Calculated properties

MgPt2Ga (space group P4/mmm)
functional: DFT (r2SCAN)
density of states within about 0.2 eV of the Fermi level: 0.217 states/eV per atom
Drude plasma energy (mean over directions): 7.409 eV
Drude plasma energy (in the basal plane): 6.067 eV
Drude plasma energy (along c): 9.543 eV
resistivity times mean free path, ρλ (mean over directions): 11.54 10⁻¹⁶ Ω m²
resistivity times mean free path, ρλ (in the basal plane): 17.22 10⁻¹⁶ Ω m²

PtPdCu2 (space group Fm-3m)
functional: PBEsol+SOC
density of states within about 0.2 eV of the Fermi level: 1.080 states/eV per atom